Calculated properties

3C-SiC (space group F-43m), vacancy of C next to a vacancy of Si, 3C polytype, charge 0, spin 1, about C3v symmetry, nucleus: C with 4 Si at 1.88 to 1.91 Å, 2.98 Å from the atom with the most spin, mean of 6 alike by PBEsol on HSE06 geometries => ¹³C isotropic hyperfine parameter a_iso 5.48 MHz, dipolar ¹³C hyperfine coupling constant T (A∥ = a_iso + 2T) 1.75 MHz, Voronoi spin population of the atom 0.032 electrons